Computed values

cubic VCu<sub>7</sub> (#225) was studied in optB86b-vdW, where its net magnetic moment equals 0.36 μB per atom.

Within r²SCAN, tetragonal Sc<sub>4</sub>TiCd<sub>5</sub> (#123) (biaxially strained by -0.5% in the (110) plane) is found to have a net magnetic moment of 0.16 μB per atom.